At the PET-OMat-S (machine-learned potential) level, Fe4Pt5 (No. 139) shows a minimum optical phonon frequency ω_min at the Γ point (imaginary modes negative) of 67.35 cm⁻¹.

At the MACE-MPA-0 (machine-learned potential) level, dititanium nitride (Ti2N) (No. 162) shows a minimum optical phonon frequency ω_min at the Γ point (imaginary modes negative) of 158.1 cm⁻¹.